DFT results

[Hf(C2O4)2(OH)(H2O)2]⁻ in aqueous solution, pentagonal bipyramidal, singlet, ligand bound by 4 carboxyl O; ligand, in any protonation state: oxalate by ωB97M-V/SMD//B3LYP-D4 with no outer waters => intrinsic atomic orbital charge on Hf 1.74 e, mean intrinsic atomic orbital charge per oxalate ligand -1.37 e, intrinsic atomic orbital charge on the hydroxide ligand -0.41 e, mean intrinsic atomic orbital charge per water ligand 0.20 e, intrinsic atomic orbital charge on the most positive H 0.445 e